{"formula": "Ge13Si", "sg": "No. 160", "case": "neutral Ge vacancy (site 2 of 13), Ge-rich environment, 42 atoms per supercell", "xc": "DFT (LDA)", "remark": "doubtful: it includes the strain energy of another functional's geometry", "E_form [eV]": 2.47}
{"formula": "LaScO3", "sg": "No. 11", "xc": "DFT-PBE", "Sc–neighbour distance averaged over the 7 closest atoms [angstrom]": 2.382}
{"formula": "L21 FeCo2Ge", "case": "Au incorporated on the Co sublattice, 1 of 16 replaced", "xc": "DFT-PBE", "lattice constant a [angstrom]": 5.785, "average distance from the dopant site to its 8 nearest neighbors [angstrom]": 2.603, "lattice volume change on a per-atom basis [%]": 2.517}
{"formula": "InAlPAs", "sg": "R3m", "case": "(11-20) surface, 10.3 Å film", "xc": "MACE-MPA-0 (machine-learned potential)", "surface energy γ [J m⁻²]": 0.50}
{"formula": "BiSb3Se2Te4", "sg": "Cm", "case": "sheet, 2 layers", "xc": "PBE+D3(BJ)", "average nearest-neighbour interatomic distance [angstrom]": 2.985, "distance between the outermost atomic planes [angstrom]": 17.02, "average spacing between neighboring layers [angstrom]": 9.888}
{"formula": "IrO2", "case": "thin (100)-oriented layer, ≈11-Å-thick layer", "xc": "DFT-PBE", "density of states within about 0.2 eV of the Fermi energy [states/eV per atom]": 0.793}
{"formula": "GeSiO4", "sg": "No. 109", "case": "(110) slab, d_slab = 8.6 Å", "xc": "DFT-PBEsol", "computed VBM–CBM gap [eV]": 2.91}
{"formula": "TiMoS4", "sg": "No. 187", "case": "N incorporated on the S sublattice (next to 3 Ti), 1 of 16 replaced", "xc": "PBE+D3(BJ)", "remark": "doubtful: the average over energy may be far from the value at the Fermi level itself, and can even change the other way", "density of states within about 0.4 eV of the Fermi energy [states/eV per atom]": 0.193}
{"formula": "GeHfO4", "sg": "F-43m", "case": "In substituting for Hf, 1 in 4", "xc": "hybrid DFT (HSE06)", "computed largest spacing between adjacent energy levels near the Fermi level [eV]": 4.779, "computed occupied-unoccupied gap [eV]": 0.380, "total magnetic moment per cell [Bohr magnetons]": 1, "max. atomic spin moment ms [Bohr magnetons]": 0.284}
{"formula": "Rb2CdCl4", "sg": "No. 139", "xc": "DFT (r2SCAN)", "computed VBM–CBM gap [eV]": 3.95}
{"formula": "Hf3SSe5", "sg": "No. 156", "case": "neutral Se vacancy (site 3 of 5), 63 atoms per supercell", "xc": "r2SCAN+rVV10", "remark": "doubtful: the moment doesn't fit the electron count, so bands are partly filled on this k-mesh", "total magnetic moment per cell [Bohr magnetons]": 1.724, "max. atomic spin moment ms [Bohr magnetons]": 0.148}
{"formula": "Zn2SeTe", "sg": "P3m1", "case": "(11-20) surface, 8.3 Å film", "xc": "DFT-PBEsol", "surface energy γ [J m⁻²]": 0.27}
{"formula": "Ni4TiGeO8", "sg": "No. 216", "case": "N incorporated on the O sublattice (next to 1 Ge), 3.12% N doping", "xc": "DFT-PBEsol", "remark": "not the ground state", "lattice constant a [angstrom]": 8.226, "average distance from the dopant atom to the nearest neighboring atom [angstrom]": 1.881, "lattice volume change on a per-atom basis [%]": -0.252}
{"formula": "La2GaAl2As", "sg": "Imm2", "xc": "MACE-MPA-0 (machine-learned potential)", "average volume per atom [A^3/atom]": 23.5}
{"formula": "ZrMoS4", "sg": "No. 187", "case": "neutral antisite Mo on the S sublattice (next to 3 Mo), 24 atoms per supercell", "xc": "rev-vdW-DF2", "average outward displacement of the defect's nearest neighbors [angstrom]": -0.164, "maximum change in position of a host atom [angstrom]": 0.362}
{"formula": "ilmenite NiTiO3", "case": "Ta incorporated on the Ti sublattice, 1 of 8 replaced", "xc": "AM05", "total magnetic moment per cell [Bohr magnetons]": 15, "max. atomic spin moment ms [Bohr magnetons]": 1.443}